Simulation summary

According to r²SCAN on HSE06 geometries, C on O's site next to C on O's site in monoclinic ZrO2 (space group P21/c) (charge +1, spin 1/2, on the O site with 3 Zr at a mean 2.09 Å and the O site with 3 Zr at a mean 2.09 Å, about C1 symmetry, nucleus: Zr with 6 O at 2.06 to 2.22 Å and 1 C at 2.38 Å, 2.38 Å from the atom with the most spin) (remark: hardly checked against measurements for such a metal; much of the isotropic part may be the PAW potential's error; the isotropic part is numerically unsure by about 3 MHz; the orbital term is left out, and may be large; the isotropic part lacks core polarization; in a test radical the isotropic part was over 25% off the all-electron value) has an a_iso(⁹¹Zr) of 13.9 MHz. At the PBEsol on HSE06 geometries level, the H_i–W_Hf center in ordered Hf0.5Zr0.5O2 (space group Pc) (polar orthorhombic phase, Hf and Zr in alternate (001) planes, charge 0, spin 1/2, about C1 symmetry, nucleus: Zr with 7 O at 2.04 to 2.26 Å, 3.49 Å from the atom with the most spin) (remark: hardly checked against measurements for such a metal; the isotropic part is numerically unsure by about 3 MHz; the isotropic part lacks core polarization) shows an a_iso(⁹¹Zr) of -10.7 MHz.